{"compound": "half-Heusler LuPtSb (110) surface", "space_group": "F-43m, cubic", "system": "9.1 Å film", "method": "DFT-PBEsol", "E_surf [J m-2]": 1.35}